Simulation summary

At the r²SCAN level, Tb3Ru4Al12 [P63/mmc] shows a mean Bader basin volume (Tb) of 17.4 Å³, a mean Bader basin volume (Ru) of 35.1 Å³ and a mean Bader basin volume (Al) of 10.4 Å³. At the r²SCAN level, NbCaO3 [Pnma] shows a shear modulus of 81.8 GPa, a Young's modulus of 213 GPa, a Poisson ratio of 0.30, a density of 4.92 g/cm³, a hydrostatic bulk modulus of 179 GPa and a universal anisotropy index of 0.38. According to r²SCAN, CrAg2BaS4 [I222] has an other spins edge below the valence band top of 0.01 eV and an other spins edge above the conduction band bottom of 0.72 eV. According to r²SCAN, IrRuSr2Si2 [P-4m2] has an interband ε2 (0.5 eV) of 9.1, an interband ε2 (0.75 eV) of 11, an interband ε2 (1 eV) of 21, an interband ε2 (1.25 eV) of 19, an interband ε2 (1.5 eV) of 16 and an interband ε2 (2 eV) of 8.8.